DFT results

We ran r²SCAN+rVV10 on niobium trisulphide-HP in P21/m and found that its DOS at E_F is 0.11 per eV per atom.
When AlCaCuLa in F-43m is calculated with r2SCAN, the DOS at E_F is 0.75 per eV per atom.